{"compound": "bare Mo(110)", "system": "bis(acetylacetonato)dioxomolybdenum adsorbed on a full inhibitor layer of bis(dimethylamino)dimethylsilane (bound by SiMe2(NMe2)2 → SiC6H17N2* + ½ H2; 2.0 per nm²), less one molecule per cell,, 1.54 nm² cell", "method": "optB88-vdW//r²SCAN+rVV10", "remark": "not checked against measurements", "ΔE_ads for the molecularly adsorbed state (negative = stable) [eV]": -5.42}
{"compound": "methylated amorphous SiO2 (a model of SiOCH), with 2.8 Si-CH3 and 1.4 OH per nm², carrying the product of O-H* + Ru(cymene)(chd) → O-Ru(cymene)(chd·H)*", "system": "H2 adsorbed, 1.45 nm² of surface per supercell", "method": "r²SCAN+rVV10", "remark": "not checked against measurements; one patch of a glass that a learned potential made; the slab may have a lower form", "ΔE_ads for the molecularly adsorbed state (negative = stable) [eV]": -0.08}